First-principles data

With PBEsol+DMFT, we obtain for TaRuFeAl (F-43m) a maximum dynamically screened moment of a d shell in the paramagnetic state of 0.054 μ_B and a largest instantaneous d-electron local moment of 1.643 μ_B.
Calculations on Co$_8$NiIr (P3m1) with PBEsol+DMFT yield a maximum dynamically screened moment of a d shell in the paramagnetic state of 0.821 μ_B, a largest instantaneous d-electron local moment of 1.618 μ_B and a QP mass enhancement of 2.082.
Calculations on Nb3CrAl2C2 (P3m1) with PBEsol+DMFT yield a maximum dynamically screened moment of a d shell in the paramagnetic state of 0.334 μ_B, a largest instantaneous d-electron local moment of 1.974 μ_B and a QP mass enhancement of 1.190.
Calculations on Cu$_2$CdO$_4$ (I4$_1$/a) with PBEsol+DMFT yield a maximum dynamically screened moment of a d shell in the paramagnetic state of 0.017 μ_B and a largest instantaneous d-electron local moment of 0.830 μ_B.
With PBEsol+DMFT, we obtain for MnCo$_3$Pd (Imm2) (-2.4% biaxial strain in the (010) plane) a maximum dynamically screened moment of a d shell in the paramagnetic state of 1.496 μ_B, a largest instantaneous d-electron local moment of 2.532 μ_B and a QP mass enhancement of 2.182.
With PBEsol+DMFT, we obtain for MoMnTe$_4$ (P-3m1) a maximum dynamically screened moment of a d shell in the paramagnetic state of 3.116 μ_B and a largest instantaneous d-electron local moment of 3.350 μ_B.
Calculations on NbSnS$_2$Se$_2$ (P-3m1) (+1% biaxial strain in the (0001) plane) with PBEsol+DMFT yield a maximum dynamically screened moment of a d shell in the paramagnetic state of 0.213 μ_B, a largest instantaneous d-electron local moment of 1.714 μ_B and a QP mass enhancement of 1.163.
Calculations on MnAlB (Cmmm) with PBEsol+DMFT yield a maximum dynamically screened moment of a d shell in the paramagnetic state of 0.315 μ_B, a largest instantaneous d-electron local moment of 1.841 μ_B and a QP mass enhancement of 1.419.